formula	case	theory	remark	result
the gas-phase dissociative ionization e⁻ + SeO2Cl2 → SeO2Cl + Cl⁺ + 2 e⁻	-	r2SCAN-D4//ωB97X-D3(BJ)	not checked against measurements	0 K thermochemical limit for the reaction 14.96 eV
gas-phase reaction Al(iPr-amd)(CH3)2 → Al(CH3)3 + CH3CH(CH3)NCNCH(CH3)CH3	iPr-amd: N,N'-diisopropylacetamidinate	transition-state theory on PBE0-D3(BJ) with Lindemann falloff	the same calculation in ωB97M-V missed its lab check on main-group rates; the saddle lies below the separated products; a bond opens before this saddle, over an unknown barrier	log k upper limit (base 10, k in s⁻¹) at 300 °C and 100 Pa N2 -9.0